First-principles data

Calculations on Ta on Ga's site in zinc-blende GaAs (space group F-43m) (charge 0, spin 1, about Td symmetry) with hybrid DFT (HSE06) yield a total spin population on the As atoms of 0.21 electrons, a total spin population on the Ga atoms of 0.28 electrons and a total spin population on the Ta atoms of 1.51 electrons.
With DD-PBE0 on HSE06 geometries, we obtain for As on Si's site next to vanadium (V, which isn't a vacancy) on Si's site in 4H-SiC (space group P63mc) (4H polytype, charge 0, spin 1, on the hexagonal site of Si and the quasi-cubic site of Si, about Cs symmetry) a total spin population on the As atoms of 0.01 electrons, a total spin population on the C atoms of 0.04 electrons, a total spin population on the Si atoms of 0.12 electrons and a total spin population on the V atoms of 1.82 electrons.